Simulation summary

compound, symmetry, method, result
Hf2ZrPt2, P4/mbm, r2SCAN meta-GGA, hyperbolic bandwidth 0.00 eV; average imaginary part of the interband relative permittivity (800–2500 nm) 50
Li5PtO4, P-1, r2SCAN meta-GGA, electron effective mass 19.00 m₀